Calculations on t-zirconium oxide (+1.2% (001) biaxial strain) with CHGNet 0.3.0 (machine-learned potential) yield a strain energy E_s of 4.650 meV per atom and an average in-plane normal stress (+ tensile, − compressive) of 5.335 GPa.

With DFT (PBEsol), we obtain for MnFe2 (space group C2/m) (-1.6% biaxial strain in the (010) plane) (remark: doubtful) a strain energy E_s of 5.866 meV per atom.

With DFT-LDA, we obtain for MgBe2N2 (space group P-3m1, no. 164) (remark: without LO-TO splitting) an ω_max(Γ) of 811 cm^-1.

With PET-OMat-S (machine-learned potential), we obtain for TiRuIrAl (space group P4mm) (+2% uniaxial strain along [110], other dimensions held) (remark: without LO-TO splitting) an ω_max(Γ) of 389 cm^-1.